DFT results

| Compound | Case | Functional | Remark | CTL (0/-1) relative to the o-HfO₂ VBM [eV] | CTL (-1/-2) relative to the o-HfO₂ VBM [eV] |
|---|---|---|---|---|---|
| interstitial-type O defect near the interface of an orthorhombic HfO₂(100) layer on non-crystalline SiO₂ | 0.1 Å into the orthorhombic HfO2 from interface 1, bonded to 1 Hf + 1 O at charge +1, bonded to 1 Hf + 1 Si at charge -2 | HISS | one site in one model; a metastable level in HSE06; the same calculation in HSE06 missed its lab check | 3.44 | 2.17 |